crystal	symmetry	system	theory	remark	isotropic hyperfine constant a_iso of ¹³⁹La [MHz]	axial component T of the ¹³⁹La A-tensor (A∥ = a_iso + 2T) [MHz]
hexagonal lanthana	P-3m1, trigonal	oxygen–germanium defect pair (O_i–Ge_La), charge 0, spin 1/2, about C1 symmetry, nucleus: La with 7 O at 2.36 to 2.72 Å, 2.63 Å from the atom with the most spin	HSE	this charge is never the stable one; the isotropic part lacks core polarization	-11.1	-1.08